DFT results

Task: estimate the DFT (r2SCAN) result for Cu2GeTeSe2 (space group Imm2).
Answer: formation energy from the elements -0.24 eV atom⁻¹

Q: What does DFT (r2SCAN) give for WRh2Zn (space group Fm-3m)?
A: The formation energy from the elements is -0.11 eV atom⁻¹.

Q: What does DFT (r2SCAN) give for Bi3ScMo2O12 (space group C2/c)?
A: The formation energy from the elements is -2.10 eV atom⁻¹.

Q: What does DFT (PBEsol) give for Sc2In3 (space group P4/m)?
A: The formation energy from the elements is -0.45 eV atom⁻¹.

Q: What does r2SCAN+U give for Ba2V2Te2O11 (space group P21/m)?
A: The formation energy from the elements is -2.32 eV atom⁻¹.

Task: estimate the DFT (r2SCAN) result for AgAl3P2Te2 (space group P-4m2).
Answer: formation energy from the elements -0.53 eV atom⁻¹

Task: estimate the hybrid DFT (HSE06) result for CaMg2Ga2N4 (space group Cm).
Answer: formation energy from the elements -0.69 eV atom⁻¹

Task: estimate the optB86b-vdW result for InTe (space group P63/mmc).
Answer: formation energy from the elements -0.28 eV atom⁻¹
When InTe (I4/mcm) is measured, the formation enthalpy is -17.2 kcal/mol (298 K).

Q: What does DFT (r2SCAN) give for In3GaN4 (space group Cm)?
A: The formation energy from the elements is -0.19 eV atom⁻¹.

Q: What does DFT (r2SCAN) give for CuGa3As2Te2 (space group P-4m2)?
A: The formation energy from the elements is -0.38 eV atom⁻¹.

Q: What does r2SCAN+rVV10 give for Ca3Se2S (space group Cc)?
A: The formation energy from the elements is -2.03 eV atom⁻¹.

Task: estimate the DFT (r2SCAN) result for YZr2Sn (space group Cmcm).
Answer: formation energy from the elements -0.54 eV atom⁻¹

Q: What does DFT (r2SCAN) give for Sr2Ta2O7 (space group C2/m)?
A: The formation energy from the elements is -3.22 eV atom⁻¹.

Q: What does r2SCAN+rVV10 give for CsYP4O12 (space group C2/c)?
A: The formation energy from the elements is -2.71 eV atom⁻¹.

Task: estimate the DFT (r2SCAN) result for cubic BaZrO3 (space group Pm-3m).
Answer: formation energy from the elements -3.60 eV atom⁻¹
In experiments on BaZrO3 (Pm-3m), the formation enthalpy is -423.2 kcal/mol (298 K).

Task: estimate the DFT (r2SCAN) result for Co2VSi (space group Fm-3m).
Answer: formation energy from the elements -0.47 eV atom⁻¹